PBEsol gives orthorhombic WP2 (tungsten diphosphide) (space group Cmc21, no. 36) a λ⟨ω²⟩ of 205 meV² and a logarithmic average phonon frequency ω_log of 25.5 meV.

PBEsol gives orthorhombic CaCuIn2 (space group Cmcm, no. 63) a λ⟨ω²⟩ of 48 meV² and a logarithmic average phonon frequency ω_log of 11.4 meV.